Calculated properties

Formula	Symmetry	Case	Functional	Remark	¹⁷⁷Hf isotropic hyperfine parameter a_iso [MHz]	Dipolar ¹⁷⁷Hf hyperfine coupling constant T (A∥ = a_iso + 2T) [MHz]
monoclinic HfZrO4	Pc	hafnium-site lanthanum, polar orthorhombic phase, Hf and Zr in alternate (001) planes, charge 0, spin 1/2, about C1 symmetry, nucleus: Hf with 7 O at 2.02 to 2.23 Å, 2.2 Å from the atom with the most spin	HSE06 hybrid DFT	a lower, rearranged state exists; the defect's images may have set the spin's place; the isotropic part lacks core polarization	-23.0	-0.79
monoclinic HfO2	-	interstitial ruthenium, charge +2, spin 1, about Ci symmetry, nucleus: Hf with 7 O at 2.04 to 2.21 Å, 2.97 Å from the atom with the most spin, mean of 2 alike	HSE06 hybrid DFT	hardly checked against measurements for such a metal; the ground state is unsure; the isotropic part lacks core polarization	3.08	-0.16
hafnon (HfSiO4)	-	silicon-site boron, charge +1, spin 1, about C2v symmetry, nucleus: Hf with 8 O at 2.11 to 2.28 Å, 3.99 Å from the atom with the most spin	DD-PBE0 on HSE06 geometries	a lower, rearranged state exists; the isotropic part lacks core polarization	-4.76	0.47